In<sub>13</sub>N<sub>8</sub> in R3m, No. 160 / r2SCAN+rVV10 / crystal density: 6.95 g/cm³ / energy relative to the most stable decomposition products: 33 meV/atom / E<sub>coh</sub>: 3.55 eV atom⁻¹ / DOS at the Fermi level: 0.11 per eV per atom